Simulation summary

DFT (PBEsol) gives PdInF6 (P21/c) a DOS near E_F (about ±0.4 eV) of 0.251 states/eV per atom and a total energy with respect to the P-1-ordered phase of -56.99 meV atom⁻¹.